We ran DD-r2SCAN on the Li(i)–Au(Si) complex in c-silicon (spin-polarized, total moment 3 μB at charge state +1 and 2 μB at charge state 0) (remark: the spin is unsure; such values missed their lab check) and found that its Eem^vert (e⁻ capture, initial q = +1) is 0.80 eV, its vertical photoionization energy for electron emission from charge state 0 is 0.98 eV, its vertical luminescence energy for valence-band hole capture, initial defect charge 0 is 0.17 eV and its vertical optical transition energy for hole ionization at q = +1 is 0.34 eV.
We ran DD-r2SCAN on the Hg(Ga) defect in zinc-blende gallium(III) phosphide (No. 216) (spin-polarized, total moment 1 μB at charge state 0 and 0 μB at charge state -1) (remark: depends on the cell's size; such values missed their lab check) and found that its Eem^vert (e⁻ capture, initial q = 0) is 2.04 eV, its vertical photoionization energy for electron emission from charge state -1 is 2.16 eV, its vertical luminescence energy for valence-band hole capture, initial defect charge -1 is 0.19 eV and its vertical optical transition energy for hole ionization at q = 0 is 0.31 eV.
When the La(Hf)–C(O) complex in monoclinic hafnia (No. 14) (O site, CN = 4 (Hf), d_avg = 2.20 Å, M = 0 μB (q = -1), 1 μB (q = -2), metastable at q = -1) is calculated with HISS (remark: a lower electronic state was found; such values missed their lab check), the Eem^vert (e⁻ capture, initial q = -1) is 2.42 eV and the vertical photoionization energy for electron emission from charge state -2 is 4.27 eV.
When the H(i)–Al(Zr) complex in HfZrO4 (HZO) (No. 7) (total magnetic moment 1 μB for q = -1 and 0 μB for q = -2, metastable configuration at q = -1) is calculated with DD-r2SCAN (remark: one charge is never the lowest (negative U); the host also self-traps holes; such values missed their lab check), the vertical luminescence energy for valence-band hole capture, initial defect charge -2 is 0.94 eV and the vertical optical transition energy for hole ionization at q = -1 is 5.36 eV.
When the V(Al)–S(N) complex in wurtzite aluminum nitride (spin-polarized, total moment 1 μB at charge state -1 and 0 μB at charge state -2) is calculated with HISS (remark: such values missed their lab check), the Eem^vert (e⁻ capture, initial q = -1) is 2.72 eV, the vertical photoionization energy for electron emission from charge state -2 is 4.49 eV, the vertical luminescence energy for valence-band hole capture, initial defect charge -2 is 2.12 eV and the vertical optical transition energy for hole ionization at q = -1 is 3.90 eV.
When the Au(Si) defect in β-silicon carbide (spin-polarized, total moment 2 μB at charge state +1 and 3 μB at charge state 0) is calculated with r2SCAN meta-GGA (remark: such energies were too low in their lab check), the Eem^vert (e⁻ capture, initial q = +1) is 1.18 eV, the vertical photoionization energy for electron emission from charge state 0 is 1.56 eV, the vertical luminescence energy for valence-band hole capture, initial defect charge 0 is 0.16 eV and the vertical optical transition energy for hole ionization at q = +1 is 0.54 eV.
When the S(O) defect in hexagonal germania (total magnetic moment 0 μB for q = +2 and 1 μB for q = +1, metastable configuration at q = +1) is calculated with HISS (remark: it has rearranged away from the named sites; the same atoms are lower as another defect; such values missed their lab check), the Eem^vert (e⁻ capture, initial q = +2) is 1.25 eV, the vertical photoionization energy for electron emission from charge state +1 is 5.09 eV, the vertical luminescence energy for valence-band hole capture, initial defect charge +1 is 1.82 eV and the vertical optical transition energy for hole ionization at q = +2 is 5.66 eV.
We ran HISS on Ag on Zn's site next to a vacancy of O in wurtzite ZnO (P63mc) (net spin 1 μB at charge +2 and 0 μB at charge +1) (remark: such values missed their lab check) and found that its Eem^vert (e⁻ capture, initial q = +2) is 1.78 eV and its vertical optical transition energy for hole ionization at q = +2 is 1.68 eV.
When the V(Ge)–P(Ge) complex in zinc-blende SiGe (ordered alloy, total magnetic moment 0 μB for q = +1 and 1 μB for q = 0, metastable configuration for q = 0) is calculated with HSE06 hybrid DFT (remark: the same atoms are lower as another defect; such energies were too low in their lab check), the Eem^vert (e⁻ capture, initial q = +1) is 0.76 eV, the vertical photoionization energy for electron emission from charge state 0 is 1.08 eV and the vertical optical transition energy for hole ionization at q = +1 is 0.33 eV.
When the O(Sb) defect in zinc-blende gallium antimonide (total magnetic moment 1 μB for q = 0 and 0 μB for q = -1, metastable configuration at q = -1) is calculated with HISS (remark: one charge is never the lowest (negative U); such values missed their lab check), the Eem^vert (e⁻ capture, initial q = 0) is 0.09 eV, the vertical photoionization energy for electron emission from charge state -1 is 0.75 eV, the vertical luminescence energy for valence-band hole capture, initial defect charge -1 is 0.33 eV and the vertical optical transition energy for hole ionization at q = 0 is 0.99 eV.
When the V(Si)–P(Si) complex in low quartz (silicon dioxide) (total magnetic moment 1 μB for q = 0 and 0 μB for q = -1, metastable configuration at q = -1) is calculated with DD-r2SCAN (remark: such values missed their lab check), the Eem^vert (e⁻ capture, initial q = 0) is 1.95 eV, the vertical photoionization energy for electron emission from charge state -1 is 6.54 eV, the vertical luminescence energy for valence-band hole capture, initial defect charge -1 is 4.04 eV and the vertical optical transition energy for hole ionization at q = 0 is 8.63 eV.
When the Ge(Y) defect in C-type yttria (Y site surrounded by 6 O atoms averaging 2.28 Å away, m_tot(q = 0) = 1 μB, m_tot(q = -1) = 0 μB) is calculated with DD-r2SCAN (remark: one charge is never the lowest (negative U); the host also self-traps holes; such values missed their lab check), the vertical luminescence energy for valence-band hole capture, initial defect charge -1 is 2.39 eV and the vertical optical transition energy for hole ionization at q = 0 is 5.63 eV.
When the Na(Al) defect in sapphire (aluminum oxide) (spin-polarized, total moment 2 μB at charge state 0 and 1 μB at charge state -1) is calculated with DD-r2SCAN (remark: such values missed their lab check), the Eem^vert (e⁻ capture, initial q = 0) is 6.32 eV, the vertical photoionization energy for electron emission from charge state -1 is 9.48 eV, the vertical luminescence energy for valence-band hole capture, initial defect charge -1 is 0.67 eV and the vertical optical transition energy for hole ionization at q = 0 is 3.83 eV.
We ran r2SCAN meta-GGA on the V(Ga)–Mg(Ga) complex in hexagonal gallium(III) nitride (total magnetic moment 0 μB for q = 0 and 1 μB for q = -1, metastable configuration at q = -1) (remark: the spin is unsure; a lower electronic state was found; such energies were too low in their lab check) and found that its Eem^vert (e⁻ capture, initial q = 0) is 0.18 eV, its vertical photoionization energy for electron emission from charge state -1 is 1.91 eV, its vertical luminescence energy for valence-band hole capture, initial defect charge -1 is 0.46 eV and its vertical optical transition energy for hole ionization at q = 0 is 2.18 eV.
When the V(O)–Sn(Ga) complex in β-gallium(III) oxide (4 O around the Ga site (mean 1.84 Å) and 3 Ga around the O site (mean 1.91 Å), M = 1 μ_B for charge +2, 0 μ_B for charge +1, charge +2 in its metastable form) is calculated with DD-r2SCAN (remark: one charge is never the lowest (negative U); the pair isn't bound at some charges; such values missed their lab check), the Eem^vert (e⁻ capture, initial q = +2) is 2.55 eV and the vertical photoionization energy for electron emission from charge state +1 is 4.71 eV.
When the Na(In) defect in bixbyite indium(III) oxide (No. 206) (In site surrounded by 6 O atoms averaging 2.19 Å away, m_tot(q = +1) = 1 μB, m_tot(q = 0) = 0 μB) is calculated with DD-r2SCAN (remark: the same atoms are lower as another defect; the host also self-traps holes; such values missed their lab check), the vertical luminescence energy for valence-band hole capture, initial defect charge 0 is 0.25 eV and the vertical optical transition energy for hole ionization at q = +1 is 2.26 eV.
We ran r2SCAN meta-GGA on the V(O) defect in wurtzite beryllia (No. 186) (spin-polarized, total moment 0 μB at charge state +2 and 1 μB at charge state +1) (remark: such energies were too low in their lab check) and found that its Eem^vert (e⁻ capture, initial q = +2) is 3.43 eV, its vertical photoionization energy for electron emission from charge state +1 is 7.43 eV, its vertical luminescence energy for valence-band hole capture, initial defect charge +1 is 1.13 eV and its vertical optical transition energy for hole ionization at q = +2 is 5.13 eV.
When the V(Ge)–As(Ge) complex in alpha-germanium (spin-polarized, total moment 1 μB at charge state 0 and 0 μB at charge state -1) is calculated with HSE06 hybrid DFT (remark: the spin is unsure; depends on the cell's size; such energies were too low in their lab check), the Eem^vert (e⁻ capture, initial q = 0) is 0.50 eV, the vertical photoionization energy for electron emission from charge state -1 is 0.71 eV, the vertical luminescence energy for valence-band hole capture, initial defect charge -1 is 0.08 eV and the vertical optical transition energy for hole ionization at q = 0 is 0.29 eV.
When the C(Si)–B(Si) complex in β-silicon nitride (total magnetic moment 1 μB for q = 0 and 0 μB for q = -1, metastable configuration at q = 0) is calculated with DD-r2SCAN (remark: the pair isn't bound at some charges; such values missed their lab check), the Eem^vert (e⁻ capture, initial q = 0) is 4.53 eV, the vertical photoionization energy for electron emission from charge state -1 is 6.39 eV, the vertical luminescence energy for valence-band hole capture, initial defect charge -1 is 0.56 eV and the vertical optical transition energy for hole ionization at q = 0 is 2.42 eV.
We ran HISS on the N(B) defect in BN (boron nitride) (No. 216) (spin-polarized, total moment 1 μB at charge state +1 and 0 μB at charge state 0) (remark: such values missed their lab check) and found that its Eem^vert (e⁻ capture, initial q = +1) is 2.46 eV, its vertical photoionization energy for electron emission from charge state 0 is 4.56 eV, its vertical luminescence energy for valence-band hole capture, initial defect charge 0 is 2.09 eV and its vertical optical transition energy for hole ionization at q = +1 is 4.19 eV.